First-principles data

| Crystal | Symmetry | Theory | Remark | Result |
|---|---|---|---|---|
| In2AlP2As | #139 | DFT-PBEsol | without LO-TO splitting | top optical phonon 236 cm-1 |
| Hf2Co3Ge | #194 | SevenNet-0 (machine-learned potential) | - | shear modulus (Hill average) 57.66 GPa; Young's modulus (Hill average) 157.0 GPa; elastic constant C11 262.6 GPa; elastic constant C12 134.2 GPa; elastic constant C13 149.2 GPa; elastic constant C33 324.8 GPa |
| Mg2ZnHg3O6 | #12 | DFT-PBEsol | without LO-TO splitting | top optical phonon 659 cm-1 |
| KAg3ZnC6N6 | #149 | DFT-HSE06 | - | theoretical band gap 3.9 eV |